Cr3As (Pm-3n), neutral H interstitial, 32-atom cell, from the pure elements / DFT (PBEsol) / energy of formation 0.78 eV
DyNi2Ge2 (I4/mmm) / optB88-vdW+U / mean density of states in a window of roughly ±0.4 eV centred on EF 1.148 states/eV per atom / spin polarisation near the Fermi level -41.20 % / maximum site-projected spin moment 4.370 μB
Ga₂InSe₂Te (P1), neutral Te vacancy defect (Vac_Te) (next to 3 Ga), 36-atom simulation cell / r2SCAN+D3(BJ) / calculated widest gap in the density of states around EF 0.741 eV / calculated energy separation between the highest filled and lowest empty states 0.741 eV
BaMg₂O₇Ti₂ (Cmm2) / optPBE-vdW (remark: doubtful) / harmonic mean of the directional hole effective masses 1.571 m_e
ordered Ta₀.₅Nb₁.₅CN (P6̄m2), (112̄0) face, 6.0 Å thick layer / PET-OMat-S (machine-learned potential) / surface formation energy 2.62 J m⁻²
filled skutterudite Fe₄P₁₂Th, neutral Fe-on-P antisite defect (Fe_P), 34-atom simulation cell / DFT (PBEsol) / net spin magnetisation per cell 1 μB / maximum site-projected spin moment 1.114 μB
CCrMoN (P3̄m1), (112̄0) face, 5.5 Å thick layer / PET-OMat-S (machine-learned potential) / surface formation energy 2.65 J m⁻²
Pd4NiPt (P1) / PBEsol+DMFT / maximum long-time d-shell magnetic moment in the paramagnetic phase 0.689 μB / largest equal-time local magnetic moment of any d shell 1.059 μB / quasi-particle mass in units of the bare band mass 1.493
Ti2NiP (P21/m) / r2SCAN meta-GGA / mean density of states in a window of roughly ±0.2 eV centred on EF 0.672 states/eV per atom
ordered Sr₁.₅Ca₀.₅GeS₄ (C2) / HSE06 hybrid DFT / E_mix (ref. Ca₂GeS₄ and Sr₂GeS₄, both Fddd) 2.635 meV/atom
CSi₄Sn (Imm2), (100) face, 7.1 Å thick layer / PBEsol+D3 / mean density of states in a window of roughly ±0.2 eV centred on EF 0.290 states/eV per atom
Sc2FePt (Fm-3m), neutral Sc vacancy, 32-atom cell / v2-sregTM / mean density of states in a window of roughly ±0.4 eV centred on EF 0.552 states/eV per atom